{"compound": "Sc₄C₃", "space_group": "I4̄3d", "system": "substitutional Cu on the Sc site (Cu_Sc), substituted fraction x = 1/16", "method": "r²SCAN", "unit cell dimension a [angstrom]": 7.169, "mean dopant–neighbour distance over the 3 closest atoms [angstrom]": 2.026, "change in average atomic volume [%]": -1.547}
{"compound": "SrNiCu₂Ga₄", "space_group": "R3̄m", "method": "r²SCAN", "unit cell dimension a [angstrom]": 4.117, "c-axis lattice parameter [angstrom]": 28.03}
{"compound": "Y₃Ru₂In", "space_group": "P4/mmm", "method": "r²SCAN", "unit cell dimension a [angstrom]": 3.468, "c-axis lattice parameter [angstrom]": 10.93, "density [g/cm3]": 7.374, "average nearest-neighbor distance [angstrom]": 2.989, "shortest nearest-neighbor distance [angstrom]": 2.917}
{"compound": "Mg₄Au₂Zn", "space_group": "R3̄m", "system": "substitutional In on the Zn site (In_Zn), substituted fraction x = 1/7", "method": "r²SCAN", "unit cell dimension a [angstrom]": 4.589, "c-axis lattice parameter [angstrom]": 22.05, "mean dopant–neighbour distance over the 14 closest atoms [angstrom]": 3.039, "change in average atomic volume [%]": 0.957}
{"compound": "CsLiHgSe₂", "space_group": "I4̄m2", "system": "substitutional Mg on the Li site (Mg_Li), substituted fraction x = 1/5", "method": "r²SCAN", "unit cell dimension a [angstrom]": 4.481, "c-axis lattice parameter [angstrom]": 14.85, "mean dopant–neighbour distance over the 4 closest atoms [angstrom]": 2.624, "change in average atomic volume [%]": 3.430}
{"compound": "Cu₄In₃Sn", "space_group": "Pmm2", "system": "substitutional Hg on the In site (Hg_In) (site 2 of 3), substituted fraction x = 1/12", "method": "r²SCAN", "unit cell dimension a [angstrom]": 3.486, "b-axis length [angstrom]": 4.140, "c-axis lattice parameter [angstrom]": 9.741, "mean dopant–neighbour distance over the 7 closest atoms [angstrom]": 2.796, "change in average atomic volume [%]": -0.221}
{"compound": "SnGe₃Si₁₀", "space_group": "R3m", "system": "substitutional Sb on the Ge site (Sb_Ge) (site 2 of 3), substituted fraction x = 1/9", "method": "r²SCAN", "unit cell dimension a [angstrom]": 3.944, "c-axis lattice parameter [angstrom]": 67.95, "mean dopant–neighbour distance over the 4 closest atoms [angstrom]": 2.592, "change in average atomic volume [%]": 1.077}
{"compound": "two-layer pseudowollastonite (CaSiO₃)", "space_group": "C2/c", "system": "substitutional Sr on the Ca site (Sr_Ca) (site 2 of 2), substituted fraction x = 1/6", "method": "HSE", "unit cell dimension a [angstrom]": 11.89, "b-axis length [angstrom]": 6.951, "c-axis lattice parameter [angstrom]": 10.59, "mean dopant–neighbour distance over the 8 closest atoms [angstrom]": 2.606, "change in average atomic volume [%]": 2.182}